Calculated properties

Compound; Space group; System; Method; Remark; Workfunction [eV]
TiTa2NbC4(110) surface; No. 99; t_film = 4.4 Å; r2SCAN; doubtful; 3.3
Y3Fe2B2N3; I4/mmm; (100) surface, 6.8 Å film; r2SCAN; -; 3.2
Sc3CoCu2(010) surface; No. 65; t_film = 13.4 Å; HSE12s; -; 3.7
MgLaAu4Zn2(10-10) surface; No. 166; t_film = 5.1 Å; HSE06; -; 3.7
Hf2As; P-62m; (10-10) surface, 6.2 Å film; HSE12; -; 3.7
LaFeCN; P4/nmm; (100) surface, 5.4 Å film; r2SCAN; -; 2.8
LiCeCu2P2(11-20) surface; No. 164; t_film = 7.9 Å; optPBE-vdW; -; 3.5
Ru2Rh3Pt4(100) surface; No. 12; t_film = 16.4 Å; PBEsol; -; 5.2